## rock-salt ThN in Fm-3m, (001) surface, 5.1 Å film
PBEsol results
N(E) within ~0.2 eV of EF: 1.286 states/eV per atom

## VMoN2 in P-6m2, (11-20) surface, 7.1 Å film
LDA results
N(E) within ~0.2 eV of EF: 0.579 states/eV per atom

## (100)-oriented Ti2CoNiSi2 surface in Pmn21, orthorhombic, slab thickness = 3.7 Å
PW91 results
N(E) within ~0.2 eV of EF: 0.857 states/eV per atom

## BaNi2P2 in I4/mmm, (101) surface, 11.3 Å film
LDA results
N(E) within ~0.2 eV of EF: 0.682 states/eV per atom

## MoReS2Te2 in Cm, monoclinic, 2D form, 1-layer-thick film
vdW-DF-cx results
N(E) within ~0.2 eV of EF: 0.505 states/eV per atom

## fcc magnesium metal
PBE results
N(E) within ~0.2 eV of EF: 0.469 states/eV per atom
avg. Fermi velocity vF: 11.46 10⁵ m/s

## (110)-oriented rock-salt scandium bismuthide surface, slab thickness = 12.6 Å
revPBE results
N(E) within ~0.2 eV of EF: 0.328 states/eV per atom

## (111)-oriented rhodium metal surface, slab thickness = 11.1 Å
PBE results
N(E) within ~0.2 eV of EF: 1.648 states/eV per atom

## (010)-oriented CoV2Se4 surface in C2/m, monoclinic, slab thickness = 8.3 Å
r2SCAN results
remark: doubtful: a missing or small moment may come from starting with too little spin, or none
N(E) within ~0.2 eV of EF: 0.791 states/eV per atom

## (110)-oriented TaNbWC3 surface in I4mm, tetragonal, slab thickness = 8.8 Å
MS2 results
N(E) within ~0.2 eV of EF: 0.461 states/eV per atom

## Hf2VSe6 in C2/m, monoclinic
vdW-DF results
N(E) within ~0.2 eV of EF: 0.514 states/eV per atom
spin polarisation near the Fermi level: 79.33 %
maximum atom-resolved spin moment: 1.432 μ_B

## (11-20)-oriented In2CuIrSn2 surface in R-3m, rhombohedral, slab thickness = 9.0 Å
PBE results
remark: doubtful
N(E) within ~0.2 eV of EF: 0.472 states/eV per atom

## (001)-oriented Pt2Mo-type VNi2 surface, slab thickness = 7.5 Å
PBEsol results
N(E) within ~0.2 eV of EF: 1.423 states/eV per atom

## RuPt4, (001) thin film, parent-cubic {110} orientation, with a thickness of about 14 Å
PBE results
N(E) within ~0.2 eV of EF: 1.121 states/eV per atom

## Co4Pd3, (100) thin film, parent-cubic {211} orientation, with a thickness of about 10 Å
PBEsol results
N(E) within ~0.2 eV of EF: 1.074 states/eV per atom
spin polarisation near the Fermi level: -70.84 %
maximum atom-resolved spin moment: 1.926 μ_B

## (001)-oriented TiNbN2 surface in I41/amd, tetragonal, slab thickness = 4.3 Å
LDA results
N(E) within ~0.2 eV of EF: 0.618 states/eV per atom

## (001)-oriented rock-salt yttrium bismuthide surface, slab thickness = 15.8 Å
PBEsol results
N(E) within ~0.2 eV of EF: 0.146 states/eV per atom

## β1-NiZn
RPBE results
N(E) within ~0.2 eV of EF: 0.295 states/eV per atom

## rock-salt HfN in Fm-3m, (001) surface, 6.8 Å film
PBEsol results
N(E) within ~0.2 eV of EF: 0.278 states/eV per atom

## MnFe6 in C2/m
BLYP results
N(E) within ~0.2 eV of EF: 0.991 states/eV per atom
spin polarisation near the Fermi level: 47.74 %
maximum atom-resolved spin moment: 2.175 μ_B

## HfTiSi4 in P2/c, (001) surface, 6.0 Å film
PBEsol results
N(E) within ~0.2 eV of EF: 0.642 states/eV per atom

## (101)-oriented Sr-122 surface in I4/mmm, tetragonal, slab thickness = 7.5 Å
r2SCAN results
remark: doubtful
N(E) within ~0.2 eV of EF: 0.780 states/eV per atom

## TiH2, (110) film, about 8 Å thick
revPBE results
N(E) within ~0.2 eV of EF: 0.513 states/eV per atom

## L12 Fe3Ni
PBEsol results
N(E) within ~0.2 eV of EF: 1.429 states/eV per atom
spin polarisation near the Fermi level: 15.72 %
maximum atom-resolved spin moment: 1.860 μ_B

## (010)-oriented W3MoSi8 surface in Cmmm, orthorhombic, slab thickness = 7.9 Å
r2SCAN results
N(E) within ~0.2 eV of EF: 0.430 states/eV per atom

## LiAg, (110) thin film, thickness: approx. 13 Å
PBEsol results
remark: doubtful
N(E) within ~0.2 eV of EF: 0.319 states/eV per atom

## CoPtPdNi in P4mm
PBE results
N(E) within ~0.2 eV of EF: 1.103 states/eV per atom
avg. Fermi velocity vF: 3.390 10⁵ m/s
spin polarisation near the Fermi level: -64.81 %
maximum atom-resolved spin moment: 1.923 μ_B

## (110)-oriented CsCl-type nickel monoaluminide surface, slab thickness = 8.2 Å
LDA results
N(E) within ~0.2 eV of EF: 0.536 states/eV per atom

## rock-salt SnAs in Fm-3m, (001) surface, 11.4 Å film
WC results
remark: doubtful
N(E) within ~0.2 eV of EF: 0.492 states/eV per atom

## L10 MgIn
LDA results
N(E) within ~0.2 eV of EF: 0.388 states/eV per atom
avg. Fermi velocity vF: 13.28 10⁵ m/s

## CoNiCu2 in Pmmm, (110) surface, 8.1 Å film
r2SCAN results
N(E) within ~0.2 eV of EF: 0.711 states/eV per atom
spin polarisation near the Fermi level: -54.16 %
maximum atom-resolved spin moment: 1.959 μ_B

## TiNbSi4 in Amm2, (010) surface, 7.0 Å film
PBEsol results
N(E) within ~0.2 eV of EF: 0.512 states/eV per atom